Compound	Space group	System	Method	Remark	Result
Ta₂Si	I4/mcm, no. 140	palladium incorporated on the silicon sublattice (Pd_Si), 1/8 substitution	optB88-vdW	doubtful: it includes the strain energy of another functional's geometry	substitutional energy 0.8 eV
ScHf2Al9	P4/mmm	neutral B interstitial, 24-atom cell, from the pure elements	AM05	doubtful: it includes the strain energy of another functional's geometry	formation enthalpy 1.4 eV
BaLaS2F	P4/nmm	(100) surface, 8.3 Å film	HSE06	-	calculated minimum direct band gap 2.483 eV
AlVO₃	P2₁/m, no. 11	(010) surface plane, 12.2 Å thick layer	PBEsol	not the ground state; doubtful: the cell isn't fully relaxed	WF 4.0 eV